[DFT (r2SCAN)] Sc4Ru2ZnGa (R-3m), ruthenium-99 Mössbauer spectra: Ru Mössbauer isomer shift with respect to ruthenium metal = 0.08 mm/s, Ru quadrupole coupling constant = 0.00 mm/s, EFG tensor eigenvalue V_zz for Ru = -0.057 ×10²¹ V/m², asymmetry parameter of the electric field gradient at Ru = 0.00